First-principles data

| Crystal | Space group | Case | Theory | N(E) within ~0.4 eV of E_F [states/eV per atom] |
|---|---|---|---|---|
| Ru2Al9 | P21/c | at 1.5 GPa | DFT-PBE | 0.376 |